First-principles data

CdRb₂GeSe₄ (space group I-42m, no. 121) by r²SCAN+rVV10 -> net magnetic moment μ 0.00 μ_B/atom
Ni₂Y₃BC₄ (space group I4mm, no. 107), non-spin-polarized by DFT-r2SCAN -> bulk modulus B 154 GPa
MnSnS3 (space group R3c) by DFT-r2SCAN -> net magnetic moment μ 0.00 μ_B/atom
InNa₅S₄ (space group I-42d, no. 122) by DFT-r2SCAN -> ΔH_f -1.07 eV atom⁻¹
FeTlSbCl₆ (space group P-1, no. 2) by r²SCAN+rVV10 (remark: the magnetic order is undecided) -> net magnetic moment μ 0.44 μ_B/atom
Mg₂BN₅ (space group R-3m, no. 166) by DFT-r2SCAN -> volume per atom 11.8 Å3/atom
SnCePN (space group R-3m, no. 166) by DFT-HSE06 -> calculated smallest direct gap 0.86 eV
Cu₂IO₆ (space group P4₂/mnm, no. 136), element: Li by DFT-r2SCAN -> average Li binding energy at interstitial sites 3.22 eV atom⁻¹, average open-circuit voltage (OCV) for Li insertion 3.22 V, volume expansion upon Li insertion 8.8 %, moles of Li atoms taken up per mole of host formula units 1, E_hull of the Li-filled phase (that phase excluded from the hull) 94 meV/atom
Pt₂TiSc (space group Fm-3m, no. 225) by DFT-PBE -> net magnetic moment μ 0.00 μ_B/atom
MnSmCsSe₃ (space group Cmcm, no. 63) by DFT-PBE -> ΔH_f -1.35 eV atom⁻¹
cobaltite (CoAsS) by DFT-PBE -> ΔH_f -0.46 eV atom⁻¹
MnF₃ (space group C2/m, no. 12) by DFT-HSE06 -> net magnetic moment μ 0.00 μ_B/atom